First-principles data

We ran HSE06 hybrid DFT on a slab model of the (001) surface of VHfO$_4$ (about 10 Å thick ({110} on the underlying tetragonal axes), with Se for the outermost O) and found that its largest single-site spin moment (m$_{max}$) is 1.593 μ_B.
We ran HSE06 hybrid DFT on BiCuRb$_2$Cs$_3$Sb (space group R3m, #160) and found that its mean atomic volume is 43.8 A^3/atom.
When the CuY$_2$Ge$_6$ (010) surface (space group Amm2, #38) (4.0 Å film) is calculated with DFT (PBEsol), the calculated energy band gap is 0.00 eV.
We ran r2SCAN+rVV10 on a $\mathrm{Cr_{Cu}}^{0}$ center in CrCu$_2$Se$_4$ (space group I$\bar{4}$2m, #121) (35-atom cell) and found that its net spin magnetisation per cell is 5 μ_B and its largest single-site spin moment (m$_{max}$) is 3.056 μ_B.
When the Cu$_4$AgCo (110) surface (space group P4mm, #99) (3.7 Å film) is calculated with WC, the magnetic moment is 0.32 μB/atom.
We ran rVV10 on a two-dimensional (2D) nanosheet of Ge$_2$STe (space group Pmc2$_1$, #26) (4 layers) and found that its harmonic mean of the directional hole effective masses is 0.424 mₑ.
When a $\mathrm{In_{Pd}}$ center in NiPdGe (space group P4/nmm, #129) (12.5% In) is calculated with DFT (PBEsol), the density of states within about 0.4 eV of the Fermi energy is 0.398 states/eV per atom.
We ran r2SCAN meta-GGA on a $\mathrm{V_{Si}}^{0}$ center in Fe$_2$CaSiP (space group I4mm, #107) (25-atom cell) (remark: doubtful: the cells may be in different spin or electronic states, so their differences needn't come from the stated change) and found that its density of states within about 0.4 eV of the Fermi energy is 0.521 states/eV per atom and its net spin magnetisation per cell is 10.06 μ_B.
When N substituting for O (site 4 of 4) in SrVSi2O7 (space group Cmcm) (1 in 28) is calculated with r2SCAN+rVV10, the net spin magnetisation per cell is 3 μ_B and the largest single-site spin moment (m$_{max}$) is 0.781 μ_B.
We ran r2SCAN meta-GGA on the (100) surface of NbMo2Al8 (space group C2/m) (4.5 Å film) and found that its E$_{surf}$ is 2.17 J/m².
We ran r2SCAN meta-GGA on CaBa$_3$ (space group P$\bar{6}$m2, #187) and found that its density of states within about 0.2 eV of the Fermi energy is 1.477 states/eV per atom and its average Fermi velocity is 2.088 10⁵ m/s.
As measured, ZnCu2SiTe4 (I-42m) has a band gap of 1.47 eV (tetragonal). When stannite-type ZnCu$_2$SiTe$_4$ is calculated with HISS, the calculated largest energy gap near the Fermi level is 1.509 eV and the calculated energy gap between occupied and unoccupied states is 1.509 eV.